Calculated properties

HfS2 (P-3m1) with 4.17% of the Hf sites occupied by Re (6.2×10²⁰ cm⁻³) (bulk layered crystal, periodic array of neutral dopants, at the undoped r2SCAN+rVV10 lattice, no spin-orbit coupling) was studied in LAK on r2SCAN+rVV10 geometries (remark: not checked against measurements), where its total moment μ_tot per dopant equals 3 μ_B, its local spin moment m_Re equals 2.32 μ_B and its magnetic moment on the ligands of Re equals 0.16 μ_B. an orthorhombic (Pca2_1) Hf0.5Zr0.5O2(001) ferroelectric capacitor with W(110) electrodes at zero bias (8 cation planes thick, ordered alloy, bcc W strained to fit the film, abrupt single-domain model, polarization counted from cubic fluorite, polarized from bottom to top, with one added H atom between cation planes 6 and 7 from the bottom, one per 79 Å², neutral cell) was studied in PBEsol on r2SCAN+rVV10 geometries (remark: not checked against measurements), where its energy to add one H relative to H2 at 0 K, uncorrected equals 0.72 eV. Within DFT-r2SCAN, an O vacancy with added H near the Al2O3/In0.5Ga0.5As(110) interface (0.3 Å into the amorphous Al2O3 from interface 1, the upper (110) face of In0.5Ga0.5As against Al2O3) (remark: one site in one model; shallow levels aren't counted; the passivant doesn't stay bonded at the defect; includes a wider rearrangement of the stack; its depth differs with its charge) is found to have a stable charge state q for EF anywhere in the In0.5Ga0.5As band gap of 1 e. Within DFT-HSE06, a complex of a F dopant on an O site and a N dopant on an O site in cubic Sc2O3 (Ia-3, cubic) (in its lowest form at each charge) (remark: not checked against measurements) is found to have a (0/−1) charge transition level above the VBM of 5.58 eV, a pressure coefficient of ε(0/-1) − EV of 21 meV/GPa and a ∂(E_CBM − ε(0/-1))/∂P of -13 meV/GPa. Within ωB97X-D3(BJ), the pre-reactive complex for gas-phase ligand exchange between Sc(C2H5)2Br and Zn(C2H5)2 to form Sc(C2H5)3 and Zn(C2H5)Br (singlet) is found to have a Zn–Br distance (bond formed in the reaction) of 2.83 Å and a Mayer bond order of the new Zn–Br bond made by the reaction of 0.20. the dissociation of SiH3I* into SiH3* and I* on the Si-terminated HfSi(210) surface (lattice parameters b < c < a) was studied in harmonic transition-state theory on RPBE//rev-vdW-DF2 (remark: it probably has a faster way to split; no saddle was found on the path), where its common logarithm of the rate constant of the back reaction in s⁻¹ per site, at 300 °C and unit coverages equals 10.6 and its log10 of the reactive uptake coefficient per gas-surface collision at T = 300 °C equals 0.0. Within DFT-r2SCAN, tetragonal MoSi2(110) ∥ 3C-SiC(111) (Si-terminated) coincidence interface with P on an Mo site (substituting for Mo 0.7 Å from the interface plane, one solute atom per 0.71 nm², matched at 4:9 surface cells, rotated by 0.1°, SiC strained by -2% and -2.3%) (remark: not checked against measurements; an idealized interface, with no sites tried inside the SiC) is found to have a segregation energy relative to a substitutional site in bulk MoSi2 (negative = favorable segregation) of -3.50 eV. an excess Ge atom in non-crystalline ZrO2 (charge 0, mean over cells' lowest sites) was studied in r2SCAN+rVV10 on r2SCAN geometries (remark: not checked against measurements; a learned potential made the glass; charge or spin leaves the guest in some cells), where its formation energy in the Ge-rich limit (bulk Ge reference) equals 2.20 eV and its dissolution energy with respect to a free Ge atom equals -1.86 eV. a shorted capacitor of polar (Pca21) Hf0.5Zr0.5O2 (001) between Ti-ended TiN(111) electrodes (8 cation planes thick, ordered alloy, rock-salt TiN strained to fit the film, single domain, polarization counted from cubic fluorite, with Ge in place of all the outermost cations at its top interface, polarized away from the top interface, planes counted from the interface that the polarization points away from) was studied in r2SCAN+rVV10 (remark: not checked against measurements; an interface reacted; the film became distorted at an interface), where its cation ⟨q_Bader⟩ in cation layer 1 equals 1.36 e, its cation ⟨q_Bader⟩ in cation layer 2 equals 2.68 e, its cation ⟨q_Bader⟩ in cation layer 3 equals 2.67 e, its cation ⟨q_Bader⟩ in cation layer 4 equals 2.67 e, its cation ⟨q_Bader⟩ in cation layer 5 equals 2.67 e and its cation ⟨q_Bader⟩ in cation layer 6 equals 2.65 e. an intact Hf-O bond near the interface of amorphous HfO2 on single-layer MoS2 (2.1 Å into the amorphous HfO2 from interface 1, total charge 0, reaction: Hf-O + HF → Hf-F + H-O) was studied in HISS (remark: one path at one site in one model; the start was held apart, and is no minimum; a doubtful saddle; no saddle lies above both ends; not checked against measurements), where its forward energy barrier equals 0.00 eV. Within PBEsol ΔSCF on HSE06 geometries, an O atom (bonded to 1 Al at 1.72 Å and 2 Zn at 1.89 to 1.90 Å; bonded to the added Zn; 0.3 Å into the amorphous InGaZn4O7 from the interface) at Zn on Al's site (charge -1; 0.2 Å into the amorphous InGaZn4O7 from the interface) in a stack of amorphous InGaZn4O7 capped with amorphous Al2O3 (remark: atoms' shifts narrowly missed their lab check; one small model of the interface) is found to have an O 1s BE shift vs. the same atom without the defect of -0.87 eV, an initial-state term of ΔEB(O 1s) relative to the same atom in the defect-free model of -0.61 eV and a final-state (screening) contribution to the O 1s binding energy shift relative to the same atom in the defect-free structure of -0.26 eV. Within DLPNO-CCSD(T)/CBS//B3LYP-D4 plus ωB97M-V/SMD solvation, OH⁻-induced Ge–Ge cleavage of GeH2(GeH3)-GeH3 in water (cluster model for Ge) (no further explicit waters, etchant at 1 mol/L, associative path) (remark: this method missed its lab check; the change with temperature is unreliable; with so few waters the barrier may be far off; ωB97M-V's barriers for Ge and SiGe are far above those from measured etch rates) is found to have a decadic logarithm of the Eyring–Polanyi rate per bond in s⁻¹ at 80 °C with etchant at 1 mol dm⁻³ of 0.1. P on C's site next to interstitial H in 4H-SiC (P63mc) (on the quasi-cubic site of C, net spin 1 μB at charge +1 and 0 μB at charge 0, in a metastable form at charge +1) was studied in HISS (remark: one charge is never the lowest (negative U); such values missed their lab check), where its E(q = +1, Req of q = 0) − E(q = +1, Req of q = +1) equals 0.57 eV, its mean number of phonons emitted (Huang–Rhys factor) on relaxing in charge state +1 from the charge 0 geometry equals 8.3, its effective harmonic phonon energy of the q = +1 potential energy curve in the +1/0 configuration coordinate diagram equals 64 meV, its E(q = 0, Req of q = +1) − E(q = 0, Req of q = 0) equals 0.89 eV, its mean number of phonons emitted (Huang–Rhys factor) on relaxing in charge state 0 from the charge +1 geometry equals 10 and its effective harmonic phonon energy of the q = 0 potential energy curve in the +1/0 configuration coordinate diagram equals 85 meV. Within RPBE//r2SCAN+rVV10, the etch step (*Ge)GeF3 + HF(g) + H2O(g) → *GeH + GeF4(g) + H2O(g) (HF breaking the last Ge-Ge back bond, with H2O as the proton's relay; once the site has reacted with 2 HF) on Ge(111), with one H on each top Ge atom (1.25 nm² cell) (remark: r2SCAN+rVV10 missed its lab check on barriers; a barrierless path may exist; a lower path may exist; may include the relief of strain in an etched pit; other bonds change too) is found to have a reverse barrier from the adsorbed products of 1.14 eV. Within DFT-r2SCAN, an As dopant on a Zr site in monoclinic ZrO2 (P2_1/c, monoclinic) (net spin 1 μB at charge -2 and 0 μB at charge -3) (remark: one charge is never the lowest (negative U); the same atoms are lower as another defect; such energies were too low in their lab check) is found to have a Franck-Condon photoionization energy for electron release from charge -3 of 1.17 eV. A Mo interstitial in sapphire (Al2O3) (net spin 3 μB at charge +3 and 2 μB at charge +2) was studied in DFT-HSE06 (remark: the same atoms are lower as another defect), where its mass-weighted atomic displacement between the relaxed +3 and +2 charge states equals 1.53 amu^½ Å and its largest atom displacement on changing charge state, +3/+2 equals 0.12 Å. One He atom in a-Ta3N5 (at one cell's lowest site, centred 2.39 Å from the nearest atom of the undisturbed glass, closest contact He to N 2.46 Å) was studied in rev-vdW-DF2 on r2SCAN+rVV10 geometries (remark: not checked against measurements; a learned potential made the glass; bonds of the glass change; counted from a lower form of the glass), where its E_sol (vs. free gas, < 0 if bound) equals 0.33 eV. The band of the symmetric C-H stretch of CH3 bonded to Si (one mode per cell) at the reacting site after the step SiH3CH3(g) → SiH2CH3* + H* (at neighbouring atoms of two dimers in one row (bare Ge and bare Ge)) on clean 2×1-reconstructed Si(001) surface (2.4 nm² cell) was studied in DFT-PBEsol (remark: not checked against measurements; the product may have lower forms), where its IR intensity per cell with the field normal to the surface equals 0.1 km/mol. Within G0W0@ωB97X-D3(BJ)//ωB97X-D3(BJ), gaseous ZrF3(NMe2) (name: (dimethylamido)trifluorozirconium) (remark: not checked against measurements) is found to have an ionization energy of occupied level 7, counted from the highest, degenerate levels grouped of 14.8 eV, an ionization energy of occupied level 8, counted from the highest, degenerate levels grouped of 15.1 eV, an ionization energy of occupied level 9, counted from the highest, degenerate levels grouped of 15.6 eV, an ionization energy of occupied level 10, counted from the highest, degenerate levels grouped of 16.0 eV, an ionization energy of occupied level 11, counted from the highest, degenerate levels grouped of 16.3 eV and an ionization energy of occupied level 12, counted from the highest, degenerate levels grouped of 20.6 eV. An O atom (of a hydroxyl; neighbours Ga at 1.90 Å (which has 4 O), In at 2.27 Å (6 O), In at 2.60 Å (6 O); H at 0.973 Å; 0.97 Å from the defect) at interstitial H (charge -1; as a hydroxyl; nearest metals Ga at 2.5 Å, In at 2.7 Å, In at 3.0 Å, Ga at 3.1 Å and Zn at 3.1 Å) in amorphous In-Ga-Zn oxide (In:Ga:Zn = 1:2:1) was studied in HSE06 ΔSCF on r2SCAN geometries (remark: a learned potential made the glass; it may ionize in a larger cell; metals trap two of the electrons, and in HSE06 such forms are almost never as stable as charge +1; without the cell's charged background, about 0.2 eV higher per unit of positive charge), where its O 1s BE shift vs. mean O BE of the defect-free film equals 1.87 eV. Within ωB97M-V/C-PCM//B3LYP-D4, the aqueous cleavage of the Ga-O bond of Ga(OH)2(H2O)-OSn(OH)3 (a cluster model of an oxide of In, Ga, Zn or Sn, such as IGZO or ITO) by acid hydrolysis with H3O⁺ (3 further explicit waters, etchant at 1 mol/L, hydrolysis) (remark: this method missed its lab check; a structure keeps a stray imaginary mode; the metal has fewer neighbors than in many solids, so may react far more easily than its film; the metal may hold too few waters; ωB97M-V's barriers on metals are below measured ones; forms with a further bridge, which can be much lower, were left out) is found to have a Gibbs free energy of activation ΔG‡ at 25 °C for the greatest climb from the reactants or any previously reached minimum of 47.2 kJ/mol and a decadic logarithm of the Eyring–Polanyi rate per bond in s⁻¹ at 25 °C with etchant at 1 mol dm⁻³ of 4.5. the surface reaction SiCl4(ads) → SiCl3(ads) + Cl(ads) on Co/Si-terminated CoSi(100) initially covered with PF3 at 3.4 per nm² (1.17 nm² cell) was studied in RPBE//rev-vdW-DF2 (remark: any barrier to entering the layer is left out; DFT didn't follow the whole path), where its transition-state energy relative to the gas-phase reactant equals 1.59 eV. A complex of a F dopant on an O site and a P dopant on a Si site in hafnon (HfSiO4) (charge +1, spin 1/2, about Cs symmetry, nucleus: O with 1 Si at 1.65 Å and 2 Hf at 2.16 to 2.24 Å, 2.57 Å from the atom with the most spin) was studied in DFT-HSE06 (remark: this charge is never the stable one), where its spin-up minus spin-down p occupation in the atom's PAW sphere equals 0.046 electrons. the aqueous cleavage of the Si-P bond of SiH2(OH)-PH2 (a cluster model of phosphorus-doped silicon) by OH⁻ with N(CH3)4⁺ (3 further explicit waters, etchant at 1 mol/L, its parts already together, associative path) was studied in LC-ωPBE-D3(BJ)/SMD//B3LYP-D4 (remark: this method missed its lab check), where its Gibbs free energy of activation ΔG‡ at 25 °C for the greatest climb from the reactants or any previously reached minimum equals 55.4 kJ/mol and its log10 of the reaction rate per bond in 1/s from the Eyring equation at 25 °C with the preassociated etchant complex at 1 M equals 3.1.